With PBEsol, we obtain for ZrCd (space group No. 63) a net moment of 0.00 μB/atom.
With r2SCAN+rVV10, we obtain for NaGaGeSe4 (space group I-4) a net moment of 0.00 μB/atom.
Calculations on Bi$_{3}$TiF$_{13}$ (space group No. 193) with r2SCAN yield a net moment of 0.00 μB/atom.
With r2SCAN, we obtain for Nb$_{8}$Fe$_{13}$Si$_{3}$ (space group No. 164) a net moment of 0.00 μB/atom.
With r2SCAN, we obtain for ScTi$_{7}$N$_{8}$ (space group No. 225) a net moment of 0.00 μB/atom.
With r2SCAN, we obtain for Zr3Zn2Si3 (space group Pmma) a net moment of 0.00 μB/atom.
With r2SCAN, we obtain for Sr$_{3}$Ni$_{4}$Ir$_{2}$As$_{6}$ (space group No. 71) a net moment of 0.00 μB/atom.
With r2SCAN, we obtain for InSi$_{18}$As$_{6}$ (space group No. 12) a net moment of 0.00 μB/atom.
With HSE06+D3, we obtain for AgHg$_{2}$InTe$_{4}$ (space group No. 121) a net moment of 0.00 μB/atom.
With r2SCAN, we obtain for Zr$_{15}$WN$_{16}$ (space group No. 229) a net moment of 0.00 μB/atom.
With r2SCAN, we obtain for Zr3C2As2 (space group P-3m1) a net moment of 0.00 μB/atom.
With r2SCAN, we obtain for Na$_{2}$InCr$_{2}$S$_{6}$ (space group No. 12) (remark: the magnetic order is undecided) a net moment of 0.45 μB/atom.
With r2SCAN, we obtain for KMn2Fe8GaAs4 (space group P2/m) a net moment of 1.78 μB/atom.
With r2SCAN, we obtain for CaGeO$_{3}$ wollastonite (space group No. 2) a net moment of 0.00 μB/atom.
Calculations on Li$_{5}$CoN$_{3}$ (space group No. 59) with r2SCAN yield a net moment of 0.00 μB/atom.
With r2SCAN+rVV10, we obtain for Ag$_{3}$F$_{2}$ (space group No. 229) a net moment of 0.00 μB/atom.